Simulation summary

According to DFT-r2SCAN, ScIr2O6 (P-31m, no. 162) (remark: metallic, and in good metals electrons carry most of the heat) has a bulk over shear modulus of 3.61, a longitudinal sound speed of 5.46 km/s, a transverse sound speed of 2.45 km/s, a mean sound speed of 2.77 km/s, a Debye temperature of 367 K and a minimum lattice thermal conductivity of 1.1 W/(m K).

According to r2SCAN+rVV10, Y4GeTe4 (C2/m, no. 12) has a bulk over shear modulus of 1.42, a longitudinal sound speed of 3.97 km/s, a transverse sound speed of 2.39 km/s, a mean sound speed of 2.64 km/s, a Debye temperature of 250 K and a minimum lattice thermal conductivity of 0.49 W/(m K).